First-principles data

| Compound | Symmetry | Case | Method | Theoretical minimum direct band gap [eV] |
|---|---|---|---|---|
| SiGe | P3m1 | -1.5% uniaxial strain along [1-100] | GW (G0W0 from PBEsol) | 1.130 |
| rhombohedral YIn₃O₆ | R3 | - | DFT (PBE) | 2.142 |